Calculated properties

## AlNbTi<sub>2</sub> [Cmcm]
r²SCAN results
incompressibility: 134 GPa

## BaGa<sub>3</sub>Ir [Imma]
r²SCAN results
magnetization M: 0.0 μ_B/atom

## GeO<sub>4</sub>V [I4<sub>1</sub>md], temperature: 300
Boltzmann equation in r2SCAN results
⟨Γ/ω⟩ (phonon BTE, r2SCAN, 300 K): 1.71 %
relative coherence contribution to the lattice thermal conductivity at 300 K (BTE, r2SCAN): 4.25 %

## Bi<sub>2</sub>O<sub>4</sub>Zn [C2/m]
r2SCAN+rVV10 results
density: 8.83 g/cc
signed distance to the hull of all other phases (positive above): 57 meV per atom
cohesive energy: 3.98 eV atom⁻¹